Q: What does HSE03 give for the (010) surface of InGaAl3Sb5 in No. 8 (film thickness 6.6 Å)?
A: The EA is 4.63 eV.

Q: What does LDA give for the (001) surface of SrHN in No. 63 (film thickness 13.6 Å)?
A: The EA is 1.79 eV.

Task: estimate the HSEsol result for the (11-20) surface of KZnSb in No. 187 (film thickness 4.5 Å).
Answer: EA 2.10 eV

Task: estimate the r2SCAN+SOC result for the (100) surface of RbCl2 in No. 139 (film thickness 6.7 Å).
Answer: EA 3.35 eV